Simulation summary

1. ordered Zr0.5Ti2.5N4 (space group Cmmm, orthorhombic): r²SCAN average volume per atom 10.8 Å3/atom
2. MgHg2Zn3Te6 (space group Pmm2), at 4 GPa: PET-OMAD-S (machine-learned potential) average volume per atom 28.7 Å3/atom